First-principles data

[HSE06@PBE] Mg2GeSiO6 (R3): calculated largest gap near EF = 6.205 eV, calculated energy separation between the highest filled and lowest empty states = 6.205 eV